First-principles data

| Compound | Symmetry | Case | Functional | Remark | E_form [eV] |
|---|---|---|---|---|---|
| Hf3Ru2Ir | P4/mmm, no. 123 | neutral Ru-on-Ir antisite, 24-atom supercell, elemental reference states | BLYP | doubtful: it includes the strain energy of another functional's geometry | 0.23 |
| CaPtAuAl2 | P4/nmm, no. 129 | neutral Au-on-Ca antisite, 30-atom supercell, elemental reference states | GGA-PBEsol | - | 2.53 |
| ScSbSe2Te | P1, no. 1 | neutral Sc vacancy (next to 3 Se and 3 Te), 40-atom supercell, elemental reference states | r2SCAN+rVV10 | - | 5.45 |
| ZnNbF6 | P312, no. 149 | neutral O interstitial, 24-atom supercell, elemental reference states | r2SCAN meta-GGA | - | -4.26 |